Calculated properties

WC predicts that AgGaGeSe$_4$ (space group I$\bar{4}$, No. 82) has a Debye temperature (elastic) of 212.9 K.
PET-MAD-S 1.6 (machine-learned potential) gives ordered LaY$_2$Sn$_{0.5}$Si$_{0.5}$C (space group I4/mmm, No. 139) a Debye temperature (elastic) of 357.0 K.
DFT (PBEsol) gives Ti2VW (space group Fm-3m) a Debye temperature (elastic) of 268.5 K.
GFN1-xTB (tight binding) gives Pb4Se2TeS (space group Cm) a Debye temperature (elastic) of 176.3 K.
DFT (LDA) predicts that Pb2SeS (space group C2/m) has a Debye temperature (elastic) of 226.7 K.
DFT (PBEsol) gives Cs$_2$MgC$_2$O$_6$ (space group R$\bar{3}$m, No. 166) (remark: doubtful: it relaxed to a cell whose proportions differ from the given one's by over 8%) a Debye temperature (elastic) of 267.6 K.
DFT (LDA) predicts that Sc$_3$Zr (space group P4/mmm, No. 123) has a Debye temperature (elastic) of 322.1 K.
hybrid DFT (HSE06) gives Y$_4$Sc$_2$C$_3$ (space group C2/m, No. 12) a Debye temperature (elastic) of 364.7 K.
GFN1-xTB (tight binding) predicts that PbGe$_5$Si$_2$ (space group Pmm2, No. 25) has a Debye temperature (elastic) of 254.2 K.
DFT (PBEsol) gives Y$_2$GaTe (space group R$\bar{3}$m, No. 166) a Debye temperature (elastic) of 253.2 K.
DFT (PBEsol) gives KAlSe$_2$ (space group R$\bar{3}$m, No. 166) a Debye temperature (elastic) of 307.8 K.
DFT (PBEsol) predicts that Cu$_2$HgPbS$_2$Se$_2$ (space group Fmm2, No. 42) has a Debye temperature (elastic) of 192.7 K.